Simulation summary

Formula & Case & Functional & Remark & Result \\
\hline
bare Cu(111) & reaction SiCl4 → SiCl3* + Cl* (dissociative adsorption), 0.88 nm² cell & r2SCAN+rVV10 & - & Si-Cl distance at the transition state (a bond that the reaction breaks) 2.12 Å; lower bound on the transition state's imaginary frequency 149 cm-1 \\
Si0.5Ge0.5(100)-(2×1), with one Cl on each dimer atom & etch step Cl(g) → Cl (on its neighbour Si), with none of the surface's bonds parted (the first reaction of Cl• near the Si-Si back bond of (*Ge)(*GeCl)(*Si)SiCl), 1.22 nm² cell & r2SCAN+rVV10 & its electronic state is in doubt; one random arrangement of the alloy; the etchant has already bound at the start; the saddle may be that of another motion & Si-Cl distance at the transition state (a bond that the reaction forms) 2.58 Å; lower bound on the transition state's imaginary frequency 78 cm-1 \\